Simulation summary

Task: estimate the PBE result for N_C in Si4CGe3 [P1] (1 in every 4 substituted) (remark: doubtful: it includes the strain energy of another functional's geometry).
Answer: energy of substitution -1.54 eV

Q: What does PBE give for a NiAs-type titanium monosulfide(10-10) slab (slab thickness = 5.6 Å)?
A: The surface energy σ is 0.88 J m-2.

Q: What does r²SCAN+rVV10 give for an AlB2-type hafnium diboride(11-20) slab (slab thickness = 9.4 Å)?
A: The workfunction is 4.38 eV.
In the lab, HfB2 (P6/mmm) shows a work function of 3.54 eV (extrapolated to 0 K from linear high-temperature dependence).

Q: What does PBEsol give for Ag substituting for Mg in MgHfB4 [Pmmm] (1 in 4)?
A: The average DOS within approximately ±0.4 eV of the Fermi level is 0.219 states/eV per atom.

Q: What does LDA give for Br_Te in MoSeTe [P-3m1] (+1.2% biaxial strain in the (0001) plane (indexed on the ordered cell), 1 in 8) (remark: doubtful)?
A: The M_tot per cell is 0.274 μ_B and the largest local magnetic moment (spin contribution) is 0.079 μ_B.

Q: What does HSE06@PBE give for ordered Ge1.5Si1.5N4 [R-3m]?
A: The calculated E_gap is 2.81 eV.

Q: What does HSE06+D3(BJ)-ATM give for V_O⁰ (site 2 of 3) in theta-aluminum oxide [C2/m] (cell size N_atoms = 30)?
A: The calculated largest eigenvalue gap in the neighborhood of the Fermi level is 4.654 eV and the calculated HOMO-LUMO energy gap ΔEHL is 4.654 eV.
Experiment gives undoped Al2O3 (θ, C2/m) a band gap of 7.4 eV.

Q: What does PBE give for the (010) surface of Hf2Zr3N5 [Immm] (6.8 Å film)?
A: The workfunction is 2.16 eV.